First-principles data

Rh3RuMo2Si2 (I4mm, no. 107), uniaxial strain ε = -1.6% along [110] / DFT (LDA) / calculated band gap 0.00 eV
W2GeC (P63/mmc) / DFT-HSE06 / elastic stiffness coefficient c33 366.6 GPa / elastic stiffness coefficient c44 123.4 GPa / polycrystalline Poisson's ratio ν (Hill average) 0.345 / polycrystalline longitudinal elastic wave velocity v_l 5.189 km/s / v_t (polycrystal) 2.527 km/s / Debye temperature from elastic wave velocities 357.9 K
Al5CuPt2 (Pm, no. 6), lattice fixed to that of Ni2CuAl5 / DFT-PBEsol / dimensionless electron–phonon coupling λ_el-ph 0.362 / electron MFP at 300 K 9.871 nm
PbPd5 (C2/m, no. 12) / DFT-HSE06 (remark: without LO-TO splitting) / maximum zone-center phonon frequency (no LO-TO splitting) 199 cm⁻¹
CoRuLaAs2 (I-4m2, no. 119), lattice fixed to that of SrRuCoAs2 / DFT (LDA) / density of states N(E) averaged over approximately E_F ± 0.2 eV 0.533 states/eV per atom
ordered In0.25Al0.75P0.25As0.75 (Pmm2, no. 25), uniaxial strain ε = -2% along [010] / r2SCAN+D3(BJ)-ATM / atomic volume 23.0 Å³/atom
SnTiZrS6 (P3m1, no. 156), lattice fixed to that of ZrTiSnSe6 / HSE06+D3(BJ) / calculated min. direct gap 1.411 eV
MnSb2 (Pnnm, no. 58) / PET-OMat-S (machine-learned potential) / incompressibility 105 GPa
MoSrO3 (C2/m, no. 12) / DFT-PBEsol / calculated band gap 0.00 eV
NbErSi (P4/nmm, no. 129) / DFT-PBEsol / calculated density 7.887 g/cm^3 / mean nearest-neighbour distance 2.781 Å / cell parameter a 3.979 Å / cell length c 7.667 Å / average nearest-neighbor distance at the 13-coordinate Er site 3.295 Å
ZnSn3O4 (Amm2, no. 38), -3% biaxial strain parallel to (001) / r2SCAN0 / calculated band gap 1.90 eV
CdPtIn (F-43m) / PET-OMAD-S (machine-learned potential) / atomic volume 21.4 Å³/atom
PtTl2Br4Cl2 (I4/mmm, no. 139) / DFT-HSE06 / calculated band gap 2.14 eV
Mg2Rh (I4/mcm) / BEEF-vdW / density of states N(E) averaged over approximately E_F ± 0.2 eV 0.357 states/eV per atom
Cs2CaBrClI2 (Immm) / r2SCAN+D3(BJ) / electron effective mass m* 0.77 m_e
Ca2ZnO3 (P-3m1) / DFT-r2SCAN / atomic volume 12.3 Å³/atom